At the PBEsol on HSE06 geometries level, Sc on Ge's site in rutile GeO2 (space group P42/mnm) (charge 0, spin 1/2, about Cs symmetry, nucleus: Ge with 6 O at 1.88 to 1.91 Å, 4.32 Å from the atom with the most spin, mean of 2 alike) shows a ⁷³Ge quadrupolar coupling constant of 15.6 MHz and a spin density integrated over the atom's Voronoi cell of -0.001 electrons.